Co8Fe in I4/mmm, #139
functional: r2SCAN
magnetic moment: 1.94 μB/atom